PBE+D3(BJ) predicts that a free-standing 2D crystal of Bi₂InSb₃Te₉ (Cm) (2 monolayers) has an average nearest-neighbor distance of 3.015 Å, a distance between the outermost atomic planes of 17.46 Å and an average interlayer spacing of 10.02 Å.

LDA predicts that a sheet of GeSb2Te4 (R3m) (1 layer) (remark: doubtful) has an electron affinity of 4.87 eV.

r2SCAN gives NbSe₈TaTiV (P-1) (remark: doubtful: it includes the strain energy of another functional's geometry) an enthalpy of formation of -0.86 eV per atom.

r2SCAN predicts that ordered AlP₀.₅Sb₀.₅ (Pm) has a theoretical density of 3.489 g/cm³, an average nearest-neighbor distance of 2.450 Å, a lattice parameter along the a axis of 7.141 Å, a lattice parameter b of 4.113 Å, a lattice parameter c of 10.05 Å and a β (conventional cell) of 90.12 °.

PBE gives MoN₄Zr₃ (P-6m2) an atomic volume of 11.6 Å3/atom.

PBEsol gives the (11-20) facet of As₂CdSrZn (P3m1) (film thickness 8.6 Å) an ionization energy of 3.95 eV.

PBEsol predicts that the (10-10) facet of Br₃CsZr (P6₃/mmc) (film thickness 6.9 Å) has a specific surface energy of 0.10 J m-2.

WC predicts that Ag4IBr3 (Pm-3m) (remark: doubtful: it includes the strain energy of another functional's geometry) has a mixing energy relative to AgBr and AgI in the Fm-3m structure of 4.265 meV atom⁻¹.

LDA predicts that ordered Sn₀.₂₅Ge₀.₇₅ (R3m) (remark: doubtful: it includes the strain energy of another functional's geometry) has an enthalpy of formation of 0.04 eV per atom.

PBE gives the (11-20) facet of In₂NP (P3m1) (film thickness 5.8 Å) an ionization energy of 5.17 eV.

PBE+D3 gives F substituting for O (site 3 of 8) in SnSiO4 (P21) (1 in 16) (remark: doubtful) a cell spin magnetic moment of 0.397 μ_B and a largest local spin magnetic moment μ_spin of 0.098 μ_B.

HSE06 predicts that γ-indium(II) selenide has a calculated maximum bandgap in the neighbourhood of the Fermi energy of 1.073 eV and a calculated HOMO-LUMO energy gap ΔEHL of 1.073 eV. As measured, InSe (R3m) has a band gap of 1.29 eV (γ).